Computed values

Q: What does DFT (LDA) give for the (110) surface of Fe4PdNi5 [Pmmm] (8.2 Å film) (remark: doubtful: it includes the strain energy of another functional's geometry)?
A: The surface energy is 2.78 J/m².

Q: What does DFT-HSE06 give for the (001) surface of intermetallic Co₂PdNi₆ [C2/m, no. 12] (7.1 Å thin film) (remark: doubtful: it includes the strain energy of another functional's geometry)?
A: The surface energy is 2.10 J/m².

Task: estimate the HISS result for the (110) surface of intermetallic La₂AgCu [P4/mmm, no. 123] (7.9 Å thin film) (remark: doubtful: it includes the strain energy of another functional's geometry).
Answer: surface energy 0.84 J/m²

Task: estimate the DFT-PBEsol result for the (110) surface of SrSiAs₂ [I4̄2d, no. 122] (7.5 Å thin film).
Answer: surface energy 0.59 J/m²

Q: What does DFT-r2SCAN give for the (001) surface of FePt3Ga [C2/c] (6.6 Å film)?
A: The surface energy is 1.54 J/m².

Q: What does SevenNet-l3i5 (machine-learned potential) give for the (010) surface of LaPTe [Pnma] (6.0 Å film)?
A: The surface energy is 0.68 J/m².

Task: estimate the MEAM (force field) result for the (11-20) surface of Co4Pd [R-3m] (6.3 Å film).
Answer: surface energy 2.08 J/m²

Q: What does vdW-DF2 give for the (101) surface of intermetallic Ti₃PdNi₂ [P4/mmm, no. 123] (10.8 Å thin film) (remark: doubtful: it includes the strain energy of another functional's geometry)?
A: The surface energy is 1.67 J/m².

Q: What does SOGGA give for the (110) surface of PbClBr [Pnma, no. 62] (5.9 Å thin film) (remark: doubtful: it includes the strain energy of another functional's geometry)?
A: The surface energy is 0.15 J/m².

Task: estimate the DFT-HSE06 result for the (100) surface of rubidium magnesium manganese chloride (RbMgMnCl₆) [C2, no. 5] (6.5 Å thin film).
Answer: surface energy 0.11 J/m²

Q: What does DFT-PBEsol give for the (001) surface of KBr3 [P-1] (14.0 Å film)?
A: The surface energy is 0.10 J/m².

Task: estimate the r²SCAN+SOC result for the (100) surface of gold silicide (Au₄Si) [C222₁, no. 20] (11.7 Å thin film) (remark: doubtful: it includes the strain energy of another functional's geometry).
Answer: surface energy 1.11 J/m²

Q: What does MACE-MPA-0 (machine-learned potential) give for the (101̄1) surface of lanthanum aluminum carbide (LaAl₂C₂) [P3̄m1, no. 164] (8.2 Å thin film)?
A: The surface energy is 1.09 J/m².

Q: What does TM give for the (101̄0) surface of intermetallic Sr₂RhGa₆ [P3̄m1, no. 164] (20.8 Å thin film) (remark: doubtful: it includes the strain energy of another functional's geometry)?
A: The surface energy is 0.75 J/m².

Q: What does r²SCAN+SOC give for the (010) surface of intermetallic Mg₅Rh₆Bi [Cmmm, no. 65] (6.6 Å thin film) (remark: doubtful: it includes the strain energy of another functional's geometry)?
A: The surface energy is 1.80 J/m².

Q: What does OFR2 give for the (0001) surface of K2NbCl6 [P-3m1] (11.3 Å film) (remark: doubtful: it includes the strain energy of another functional's geometry)?
A: The surface energy is 0.07 J/m².

Task: estimate the DFT-PBEsol result for the (010) surface of titanium oxide (Ti₆O) [Cmmm, no. 65] (12.2 Å thin film).
Answer: surface energy 2.74 J/m²

Task: estimate the PET-OMAD-S (machine-learned potential) result for the (100) surface of indium tin telluride (In₄SnTe₅) [I4/mmm, no. 139] (4.4 Å thin film).
Answer: surface energy 0.26 J/m²

Task: estimate the DFT-PBEsol result for the (112̄0) surface of intermetallic Ru₅Ni₂ [R3̄m, no. 166] (4.0 Å thin film).
Answer: surface energy 2.98 J/m²

Q: What does rev-vdW-DF2 give for the (100) surface of LaRu₂GeN [Cmcm, no. 63] (3.9 Å thin film) (remark: doubtful: it includes the strain energy of another functional's geometry)?
A: The surface energy is 1.68 J/m².

Q: What does HISS give for the (010) surface of calcium platinum phosphide (Ca₂PtP) [Amm2, no. 38] (6.4 Å thin film) (remark: doubtful: it includes the strain energy of another functional's geometry)?
A: The surface energy is 0.92 J/m².

Q: What does DFT-r2SCAN give for the (110) surface of cesium yttrium mercury selenide (CsYHgSe₃) [Cmcm, no. 63] (8.1 Å thin film)?
A: The surface energy is 0.33 J/m².

Task: estimate the BLYP result for the (001) surface of intermetallic WCr [P4/nmm, no. 129] (18.0 Å thin film) (remark: doubtful: it includes the strain energy of another functional's geometry).
Answer: surface energy 3.07 J/m²

Q: What does SCAN give for the (100) surface of MgSeO₃ [Pnma, no. 62] (11.8 Å thin film) (remark: doubtful: it includes the strain energy of another functional's geometry)?
A: The surface energy is 0.72 J/m².

Task: estimate the HSE12 result for the (110) surface of intermetallic Y₅ScAl₄ [P4/mmm, no. 123] (7.5 Å thin film) (remark: doubtful: it includes the strain energy of another functional's geometry).
Answer: surface energy 1.23 J/m²

Q: What does BEEF-vdW give for the (001) surface of intermetallic TiAu₂Zn₂ [Cmcm, no. 63] (8.6 Å thin film)?
A: The surface energy is 1.12 J/m².

Task: estimate the r²SCAN+rVV10 result for the (10-10) surface of ScAl2 [P63/mmc] (13.8 Å film).
Answer: surface energy 1.57 J/m²

Task: estimate the SevenNet-l3i5 (machine-learned potential) result for the (10-10) surface of Mg3Y3RhPd2 [P-62m] (6.3 Å film).
Answer: surface energy 0.77 J/m²

Q: What does DFT-r2SCAN give for the (112̄0) surface of intermetallic Mo₂Ru₄CuAl [R3̄m, no. 166] (4.3 Å thin film)?
A: The surface energy is 2.56 J/m².

Task: estimate the PET-OMat-S (machine-learned potential) result for the (010) surface of intermetallic Pt₃Cu₂In [Cmmm, no. 65] (6.0 Å thin film).
Answer: surface energy 1.29 J/m²

Task: estimate the SevenNet-l3i5+D3(BJ) (machine-learned potential) result for the (010) surface of double perovskite LiLa₂NbO₆ (11.5 Å thin film).
Answer: surface energy 1.24 J/m²

Task: estimate the DFT-r2SCAN result for the (111) surface of vacancy-ordered double perovskite K₂TiCl₆ (5.6 Å thin film).
Answer: surface energy 0.08 J/m²